Simulation summary

* CuIr₂Y₂ (space group Immm), -4.5% [010] uniaxial strain: GGA-PBEsol computed bandgap energy 0.0 eV
* akimotoite (MgSiO3) (space group R-3), +1.5% uniaxial strain along [0001]: N12-SX computed bandgap energy 8.6 eV; vs experimental value: unstrained MgSiO3 (enstatite, Pbca): band gap = 8.8 eV (300 K, normal-incidence specular reflectance)
* AlCuMg (space group P6̄2m): HSEsol+SOC computed bandgap energy 0.0 eV
* AsOF (space group P1̄): HSE06+D3 computed bandgap energy 4.9 eV
* CdPb₃S₄ (space group R3̄m): BEEF-vdW computed bandgap energy 0.9 eV
* NbBiFe₂O₆ (space group R3): HSE computed bandgap energy 2.2 eV
* SrPdAs (space group I41md): r²SCAN computed bandgap energy 0.0 eV
* Bi₂GeO₅ (space group Cmc2₁), biaxially strained by +1% in the (001) plane: HISS computed bandgap energy 4.4 eV; vs experimental value: Bi2GeO5 (orthorhombic, Cmc21): optical gap = 3.35 eV (powder, nanostructure, from absorption edge near 370 nm, nanosheet microflowers, UV-vis diffuse reflectance)
* Sr2AgAuPd2Si4 (space group C222): r2SCAN+rVV10 computed bandgap energy 0.0 eV
* Hg2MgZn3S6 (space group Cm), +4.5% shear strain between [001] and [010]: HSE computed bandgap energy 1.8 eV
* CdSnAsSb (space group R3m), +1.5% uniaxial strain along [0001]: BLYP computed bandgap energy 0.0 eV
* TaSi₂C₃ (space group I4̄m2): HSE computed bandgap energy 0.0 eV